Within r2SCAN on HSE06 geometries, the (Sn$_{Ge}$–H$_{i}$) defect complex in zinc-blende Si$_{0.5}$Ge$_{0.5}$ (an ordered alloy, charge 0, spin 1/2, about C3v symmetry, nucleus: Ge with 4 Si at 2.39 to 2.41 Å and 1 H at 2.74 Å, 3.88 Å from the atom with the most spin, mean of 3 alike) (remark: this charge is never the stable one; sensitive to the k-mesh; rough, as it's sensitive to the k-mesh; the isotropic part lacks core polarization) is found to have a ⁷³Ge isotropic HF parameter a of -9.77 MHz and a ⁷³Ge axial hyperfine parameter b (defined by A∥ = a + 2b) of -1.75 MHz.
Within r2SCAN, TiO2 (space group P42/mnm) (rutile-type structure, in tension along [110], other stresses relaxed) (remark: past the first instability in r2SCAN) is found to have a transverse strain ε_[001] under an applied tensile strain of 1% of -0.3 %, a transverse strain ε_[001] under an applied tensile strain of 2.5% of -0.8 %, a transverse strain ε_[001] under an applied tensile strain of 5% of -1.4 %, a transverse strain ε_[001] under an applied tensile strain of 7.5% of -1.9 %, a transverse strain ε_[001] under an applied tensile strain of 10% of -2.4 % and a transverse strain ε_[001] under an applied tensile strain of 12.5% of -2.7 %.